Formula	Space group	Case	Theory	Remark	Result
amorphous In-Zn oxide (In:Zn = 1:3)	-	O atom (neighbours Zn at 1.94 Å (which has 3 O), Zn at 1.95 Å (4 O), In at 2.10 Å (6 O), Zn at 2.16 Å (4 O); 2.48 Å from the defect) at interstitial H (charge -1; as H on metal; nearest metals Zn at 1.7 Å, Zn at 1.8 Å, Zn at 2.5 Å, Zn at 2.6 Å and Zn at 3.0 Å)	HSE06 ΔSCF on r²SCAN geometries	not checked against measurements; a learned potential made the glass; usually not the lowest form at this charge; includes a lasting rearrangement of the glass; without the cell's charged background, about 0.2 eV higher per unit of positive charge	core-level O 1s binding-energy shift (relative to its element's mean in the defect-free film) -0.49 eV
short-circuited Al(001)/KNbO₃(001)/Al(001) capacitor with a tetragonal P4mm film	-	17 cation planes thick, ending in NbO2, fcc Al strained to fit the film, abrupt single-domain model	r²SCAN+rVV10	this method missed its lab check; sensitive to the k-mesh; carriers spilled into the film in r2SCAN+rVV10, so barriers and fields reflect a pinned band edge, not the interface; includes any change in the interface's bonding	change in the electron barrier on polarization switching (pointing away from the electrode minus toward it) -0.02 eV; change in the electron barrier on polarization switching (pointing away from the electrode minus toward it, scaled to a thick film) -0.02 eV; effective screening length -0.002 Å
α-quartz GeO₂	P3₁21	Liᵢ	r²SCAN	-	Bader charge of the Li atom (defect charge +1) 0.90 e
AlH₃Br* ⟶ AlH₃* + Br* at the Al-terminated (110) facet of γ-phase TiAl	-	-	harmonic transition-state theory on RPBE//rev-vdW-DF2	-	log10 of the backward rate constant in s⁻¹ (300 °C, per site at unit coverages) 11.7
β-Si3N4(0001) with 6.0 NH2 and 6.0 NH per nm²	-	band of the antisymmetric Si-N stretch of NH bonded to two Si (one mode per cell) at the reacting site before the step N-H* + Hf(NMe2)4 → N-Hf(NMe2)3* + HNMe2, 1.5 nm² cell	PBEsol	not checked against measurements; less sure, as it couples to atoms that were held; rough, from few k-points	infrared intensity (per cell, summed over both in-plane directions) 510 km/mol
gas-phase reaction Ti(N(CH3)2)2Cl2 → Ti(CH3NCH2)Cl2 + HN(CH3)2	-	-	ωB97M(2)//PBE0-D3(BJ)	the same calculation in ωB97M-V missed its lab check on main-group barriers; the saddle lies below the separated products	activation enthalpy at 298 K (one step) 160.3 kJ/mol
Li–Ga pair (neutral atoms, isolated)	-	lowest electronic state found, head-on collision, by centre-of-mass energy	scalar-relativistic LDA	not checked against measurements	distance of closest approach (at 1000 eV) 0.2686 Å; distance of closest approach (at 3000 eV) 0.1596 Å
gas-phase reaction P(OMe)3 → P(OMe)2 + OMe	-	-	a collision-limit estimate on PBE0-D3(BJ)	not checked against measurements	log10 of an upper bound on the high-pressure rate constant in s⁻¹ (200 °C) -20.6; log10 of an upper bound on the high-pressure rate constant in s⁻¹ (300 °C) -13.7; log10 of an upper bound on the high-pressure rate constant in s⁻¹ (400 °C) -8.8
gas-phase reaction Ti(NEt2)(OMe)3 → Ti(NHEt)(OMe)3 + C2H4	-	-	ωB97M(2)//PBE0-D3(BJ)	not checked against measurements	reaction enthalpy at 298 K 84.8 kJ/mol
amorphous oxide of In and Zn in the atomic ratio 1:2	-	In atom (neighbours O at 2.04, 2.11, 2.16 and 2.29 Å; nearest metal Zn at 2.83 Å; 2.13 Å from the defect) with the most spin in its sphere at an O vacancy (charge +1; the missing O was bonded to 4 In; nearest metals In at 1.9 Å, In at 2.1 Å, In at 2.5 Å, Zn at 2.9 Å and In at 2.9 Å)	LAK on r²SCAN geometries	a learned potential made the glass; it may ionize in a larger cell; this form is never the stable one in HSE06	net s spin on the atom (in its PAW sphere) 0.066 electrons; net p spin on the atom (in its PAW sphere) 0.057 electrons; net d spin on the atom (in its PAW sphere) 0.007 electrons
α-cristobalite SiO₂(101) with 4.9 Q³ silanols/nm²	-	O atom (in C6H15HfO3; bonded to C and Hf; one of 3 alike) of the adsorbed product of the step O-H* + Hf(OEt)4 → O-Hf(OEt)3* + EtOH, coverage 0.61 per nm²	PBEsol ΔSCF on r²SCAN+rVV10 geometries	not checked against measurements; the product may have lower forms	core-level O 1s binding-energy shift (relative to O bonded to C and Hf in gaseous Hf(OEt)4) 0.06 eV
MoF₃_ads on molybdenum (110)	-	-	rev-vdW-DF2	some starts fell apart, so it may be short-lived	shortest bond from adsorbate Mo to surface Mo 2.54 Å; shortest bond from adsorbate F to surface Mo 2.10 Å; longest Mo-F bond length within the adsorbate 2.05 Å
wurtzite Al₀.₆₇Sc₀.₃₃N containing 16.7 at.% gallium relative to total cations	-	(0001) film at -2% biaxial strain, one quasi-random Al24Sc16Ga8N48 cell	r²SCAN+rVV10	not checked against measurements	longitudinal sound speed along c at open circuit 8.70 km/s
gaseous Ge(OH)2	-	name: dihydroxogermanium	ωB97M-V//ωB97X-D3(BJ)	-	Ge 4p share of the extra electron's orbital in the relaxed anion 87 %; O 2p share of the extra electron's orbital in the relaxed anion 8 %; root-mean-square radius of the extra electron's orbital in the relaxed anion 2.2 Å
(101̄0) face of AlN with all outermost Al singly NH₂-terminated and all outermost N singly H-terminated	-	reaction N-AlMe(OiPr)* + N → N-AlMe(OCMe2)* + NH (hydrogen abstraction by a radical; following N-H* + AlMe2(OiPr) → N-AlMe(OiPr)* + CH4; the grafted Al is bonded to one N and one NH2 of the surface), 0.93 nm² cell	rev-vdW-DF2//r²SCAN+rVV10	not checked against measurements; no other adsorption site was searched	adsorption energy before reaction (negative if bound) -0.14 eV
bare Ru(0001) surface	-	tetraisopropoxohafnium adsorbed, 1.57 nm² cell	r²SCAN+rVV10	-	shortest distance from the molecule's Hf to the surface's Ru 2.63 Å; shortest distance from the molecule's O to the surface's Ru 2.14 Å; elongation of the molecule's most stretched Hf-O bond on adsorption 12 %; net Bader charge of the adsorbed molecule -0.18 e